{"compound": "Ba2Cu2O5", "space_group": "Pna21", "method": "r2SCAN+U+rVV10", "modulus of rigidity [GPa]": 19, "modulus of elasticity [GPa]": 49}
{"compound": "GaCoZr", "space_group": "P-62m", "method": "r2SCAN meta-GGA", "K0 [GPa]": 144}
{"compound": "PaSrCl6", "space_group": "R-3", "method": "r2SCAN+rVV10", "crystal density [g/cm^3]": 3.60, "formation energy ΔEcp relative to the most competing phases [meV/atom]": 41, "energy of cohesion [eV per atom]": 4.58}
{"compound": "BaCaZr8P12O48", "space_group": "P-1", "method": "r2SCAN+rVV10", "volume per atom [Å³ per atom]": 14.5}